Mg2SiO4 (Cmc21, no. 36) by r2SCAN -> highest principal lattice thermal conductivity (LTC) at 300 K from an r2SCAN phonon BTE calculation 14.03 W/m-K
Pd3Pb2Sb (P63/mmc, no. 194), (21-30)-oriented surface by PBEsol -> work function 4.40 eV
alpha-Ga4GeO8, temperature: 300 by HSE06 -> c-axis κ_l at T = 300 K obtained by solving the BTE at the HSE06 level 12.64 W/m-K, HSE06 isotope effect P = κ_pure/κ_nat − 1 on the lattice thermal conductivity at 300 K 1.2 %
GaGe8As (R3m, no. 160) by r2SCAN -> formation energy -0.07 eV/atom
Cu2Ta4O11 (C2/c, no. 15) by r2SCAN+U -> G-modulus 48.4 GPa, Young's modulus (Y) 134 GPa
Cs3In13As10 (R3m, no. 160), temperature: 300 by r2SCAN+rVV10 -> lattice thermal conductivity along the c axis at 300 K (BTE, r2SCAN) 1.93 W/m-K
2H-WSe2 (P63/mmc, no. 194) by G₀W₀@r2SCAN (with r2SCAN's spin-orbit coupling added) -> calculated direct bandgap E_g,dir (G0W0 with SOC) 1.74 eV, calculated minimum direct gap minus fundamental gap from G0W0 with spin-orbit coupling 0.29 eV
Sr6YGa(BO3)6 (R-3, no. 148) by r2SCAN -> incompressibility 91 GPa
CsSnSb (P3m1, no. 156), temperature: 600, bands: hse06, carriers: holes, doping: 19 by AMSET without the carriers' screening of phonons (r2SCAN's bands fitted to HSE06's, with spin-orbit coupling) -> S (AMSET, p = 10¹⁹ cm⁻³, T = 600 K) 214 uV/K
Zn6Ga2Sb4Te5 (P21) by r2SCAN+rVV10 -> ρ 5.57 g/cm^3, energy relative to competing phases 44 meV/atom, crystal binding energy relative to isolated atoms 2.67 eV/atom
ordered Mg0.25Zn0.75Se (I-42m, no. 121) by r2SCAN+rVV10 -> volume 23.3 Å³ per atom
CaLaNb2O3N3 (Pm) by r2SCAN with the gap of HSE06, with independent particles -> maximum principal index of refraction at λ = 633 nm 2.94
TiGe7O16 (Cmmm, no. 65) by r2SCAN -> ρ 5.94 g/cm^3, energy relative to competing phases 15 meV/atom, crystal binding energy relative to isolated atoms 5.21 eV/atom
ScC (P-6m2, no. 187) by PBEsol -> volume 12.3 Å³ per atom
Ti3Ru3AsP2 (Cm, no. 8), (11-1)-oriented surface by r2SCAN+rVV10 -> surface energy 1.83 J/m2
MoNOF7 (R3m, no. 160) by BSE on r2SCAN -> linear dichroism at the N 1s absorption edge 26.48 Mb, redshift of the first nitrogen K-edge peak from the conduction band onset by the Bethe-Salpeter equation 9.1 eV
Cd2Te3O8 (C2/c, no. 15), (110)-oriented surface by r2SCAN -> surface energy 0.36 J/m2
post-perovskite CaPtO3 by HSE06 -> calculated band-gap energy 3.09 eV
Ru2Si (Pnma, no. 62) by r2SCAN -> G-modulus 110 GPa, Young's modulus (Y) 291 GPa
MgInSb (P4/nmm, no. 129) by HSE06 -> calculated band-gap energy 0.00 eV
Zr2Rh5PtB (I4mm, no. 107) by r2SCAN -> volume 14.5 Å³ per atom
LiCdAl3P4 (P-4m2, no. 115) by r2SCAN+rVV10 -> G-modulus 49 GPa, Young's modulus (Y) 123 GPa
SmNiBC (P4/nmm, no. 129), (111)-oriented surface, no spin by r2SCAN -> surface energy 1.46 J/m2
Ru4AlSi3 (P4/mmm) by r2SCAN -> incompressibility 269 GPa
rock-salt SnP (Fm-3m), (100) surface by PBEsol -> surface energy 0.53 J/m2
ErCuO2 (R-3m, no. 166) by r2SCAN+U -> volume 14.8 Å³ per atom
Ti2InC MAX phase, spin-orbit: if heavy by r2SCAN -> ρ(300 K) for 8 nm × 8 nm wire (r2SCAN, SOC-corrected where applicable) 18.4 μΩ cm
LaPtSi2 (Cmcm, no. 63) by r2SCAN -> net spin moment 0.00 μB/atom
Mo2Al2GeSi (P4mm, no. 99), (001)-oriented surface by r2SCAN -> surface energy 1.22 J/m2
Bi(PO3F)(IO3) (P21/c) by r2SCAN+rVV10 -> incompressibility 40 GPa
cotunnite-type ZrO2, (001)-oriented surface by r2SCAN -> ionisation energy 7.32 eV
BiO2 (C2/c, no. 15) by r2SCAN+rVV10 -> formation energy -1.17 eV/atom